{"formula": "Li3AmO4", "sg": "I4/mmm", "xc": "r2SCAN meta-GGA", "Am 6d orbital occupancy per atom": 1.6, "centroid of the occupied Am 6d PDOS (E_VBM = 0) [eV]": -3.83, "Am 5f orbital occupancy per atom": 5.9, "centroid of the occupied Am 5f PDOS (E_VBM = 0) [eV]": -1.39, "O 2p orbital occupancy per atom": 4.8, "centroid of the occupied O 2p PDOS (E_VBM = 0) [eV]": -2.76}